{"formula": "diamond cubic Si", "sg": "Fd-3m", "case": "B on Si's site next to In on Si's site, charge -1, spin 1/2, about C3v symmetry, nucleus: Si with 3 Si at 2.32 to 2.35 Å and 1 In at 2.56 Å, 4.19 Å from the atom with the most spin, mean of 3 alike", "xc": "r²SCAN on HSE06 geometries", "remark": "the isotropic part lacks core polarization", "isotropic ²⁹Si hyperfine parameter A_iso [MHz]": -4.39, "axial component b of the ²⁹Si hyperfine tensor (A∥ = a + 2b) [MHz]": -2.88}